Computed values

We ran the RPA on formation and cohesion (on r2SCAN's orbitals) on triclinic B13As3 (P1) and found that its E_f (RPA) is -0.11 eV per atom and its RPA atomization energy per atom is 5.19 eV per atom.
When tetragonal GaPd7Mn13 (I4mm) is calculated with r²SCAN, the calculated energy gap is 0.00 eV.
When SrLaFe3O7 (Cmm2) is calculated with r2SCAN+U, the ΔH_f is -2.40 eV per atom.
When triclinic Sn3In2Si2 (P1) (no spin) is calculated with r²SCAN, the ρ is 5.28 g/cm³, the cohesive energy per atom is 3.35 eV per atom and the density of states at the Fermi level is 0.192 per eV per atom.